First-principles data

Compound & Space group & System & Method & Cu–As interatomic distance (4 closest As neighbours) [Å] & Spring constant along the Cu–As axis for each of the 4 nearest As atoms [eV/Å²] \\
\hline
zinc-blende AlAs & F-43m & Cu on Al's site, charge -2 & HSE06 & 2.40 & 3.7 \\